Computed values

formula & method & remark & result & measured \\
\hline
interface between Nb(110) and SrO-terminated SrTiO3(001) & r2SCAN+rVV10 with HSE06 band edges & - & Schottky barrier to the conduction band 0.0739 eV & - \\
Ta2C(10-10)/CdO(100) Schottky contact & r2SCAN+rVV10 with HSE06 band edges & this method failed a lab check: a barrier's change between two metals on one substrate & Schottky barrier to the conduction band -1.28 eV; Schottky barrier to the valence band 2.16 eV & - \\
monolayer PtTe2 on Y(0001) & r2SCAN+rVV10 with HSE06 band edges & the sheet didn't stay whole; this method failed a lab check: a barrier's change between two contacts, against spectra & Schottky barrier to the conduction band 0.928 eV; Schottky barrier to the valence band -0.277 eV & - \\
TaN(10-10) [P-6m2]/tetragonal GeO2(100) Schottky contact & r2SCAN+rVV10 with HSE06 band edges & this method failed a lab check: a barrier's change between two metals on one substrate & Schottky barrier to the conduction band 0.900 eV; Schottky barrier to the valence band 2.85 eV & - \\
Au(111)/IrF3(0001) Schottky contact & r2SCAN+rVV10 with HSE06 band edges & this method failed a lab check: a barrier's change between two metals on one substrate & Schottky barrier to the conduction band 2.29 eV; Schottky barrier to the valence band 0.943 eV & - \\
PtAl(110)/cubic ZnS(110) Schottky contact & r2SCAN+rVV10 with HSE06 band edges & this method failed a lab check: a barrier's change between two metals on one substrate & Schottky barrier to the conduction band 1.50 eV; Schottky barrier to the valence band 1.90 eV & - \\
I41md TaAs(103) on P21/c La2SiO5(100) & r2SCAN+rVV10 with HSE06 band edges & this method failed a lab check: a barrier's change between two metals on one substrate & Schottky barrier to the conduction band 2.42 eV; Schottky barrier to the valence band 3.83 eV & - \\
TaO2(110)/MgI2(0001) Schottky contact & r2SCAN+rVV10 with HSE06 band edges & this method failed a lab check: a barrier's change between two metals on one substrate & Schottky barrier to the conduction band 1.31 eV; Schottky barrier to the valence band 2.83 eV & - \\
Be(0001)/cubic ZnS(100) Schottky contact, lattice match 2 & r2SCAN+rVV10 with HSE06 band edges & this method failed a lab check: a barrier's change between two metals on one substrate & Schottky barrier to the conduction band 1.61 eV; Schottky barrier to the valence band 1.79 eV & - \\
P6/mmm YSi2(10-11) on P63mc AlN(10-10), fit 2 & r2SCAN+rVV10 with HSE06 band edges & this method failed a lab check: a barrier's change between two metals on one substrate & Schottky barrier to the conduction band 2.49 eV; Schottky barrier to the valence band 3.15 eV & - \\
TiTe2(0001)/hexagonal GaN(0001)A Schottky contact & r2SCAN+rVV10 with HSE06 band edges & this method failed a lab check: a barrier's change between two metals on one substrate & Schottky barrier to the conduction band 0.319 eV; Schottky barrier to the valence band 2.88 eV & - \\
P63/mmc Ti(10-10) on Pnma Sr2Sn(100) & r2SCAN+rVV10 with HSE06 band edges & this method failed a lab check: a barrier's change between two metals on one substrate & Schottky barrier to the conduction band 0.0931 eV; Schottky barrier to the valence band 0.435 eV & - \\
Cs(110)/B6P(10-11) Schottky contact & r2SCAN+rVV10 with HSE06 band edges & this method failed a lab check: a barrier's change between two metals on one substrate & Schottky barrier to the conduction band 1.60 eV; Schottky barrier to the valence band 1.60 eV & - \\
1L-MoSe2 supported on TaSe2 & r2SCAN+rVV10 with HSE06 band edges & this method failed a lab check: a barrier's change between two contacts, against spectra & Schottky barrier to the conduction band 1.59 eV; Schottky barrier to the valence band 0.219 eV & - \\
hexagonal C(0001)/NaCl(100) Schottky contact & r2SCAN+rVV10 with HSE06 band edges & this method failed a lab check: a barrier's change between two metals on one substrate & Schottky barrier to the conduction band 3.57 eV; Schottky barrier to the valence band 3.11 eV & - \\
monolayer PtS2 on Cu(111) & r2SCAN+rVV10 with HSE06 band edges & this method failed a lab check: a barrier's change between two contacts, against spectra & Schottky barrier to the conduction band 1.01 eV; Schottky barrier to the valence band 1.64 eV & - \\
TaC(100)/BeO(11-20) Schottky contact & r2SCAN+rVV10 with HSE06 band edges & this method failed a lab check: a barrier's change between two metals on one substrate & Schottky barrier to the conduction band 4.76 eV; Schottky barrier to the valence band 4.84 eV & - \\
a-Si2Y2O7/4H-SiC insulator-semiconductor interface & r2SCAN with hybrid band edges & a learned potential made the glass; this method failed a lab check: barrier for electrons & conduction band offset Ec(Si2Y2O7) − Ec(4H-SiC) 1.43 eV & - \\
CdSe(10-10) with an In overlayer & r2SCAN with HSE06 band edges & this method failed a lab check: a barrier's change between two contacts on one III–V crystal; this method failed a lab check: a barrier's change between two nitrides or other such compounds on Si or Ge & Schottky barrier to the conduction band -0.272 eV; Schottky barrier to the valence band 1.69 eV & - \\
Ru on Ge(001) & r2SCAN with HSE06 band edges & - & Schottky barrier to the conduction band 0.601 eV; Schottky barrier to the valence band 0.0516 eV & Ru on Ge: Schottky barrier for electrons 0.38 eV (300 K, n-type; average where reported values spread) \\
Al(100)/Sm2O2Te(101) Schottky contact, lattice match 3 & r2SCAN+rVV10 with HSE06 band edges & this method failed a lab check: a barrier's change between two metals on one substrate; 4f levels left out & Schottky barrier to the conduction band 1.16 eV; Schottky barrier to the valence band 0.870 eV & - \\
a-AlLaO3/GaN insulator-semiconductor interface & r2SCAN with hybrid band edges & a learned potential made the glass; this method failed a lab check: barrier for electrons & conduction band offset Ec(AlLaO3) − Ec(GaN) 2.09 eV & - \\
1L-WSi2N4 supported on Pt(100) & r2SCAN+rVV10 with HSE06 band edges & this method failed a lab check: a barrier's change between two contacts, against spectra & Schottky barrier to the conduction band 1.88 eV; Schottky barrier to the valence band 0.814 eV & - \\
TiW(100) [bcc (100)]/In2O3(100) Schottky contact & r2SCAN+rVV10 with HSE06 band edges & this method failed a lab check: a barrier's change between two metals on one substrate & Schottky barrier to the conduction band -0.773 eV; Schottky barrier to the valence band 3.38 eV & - \\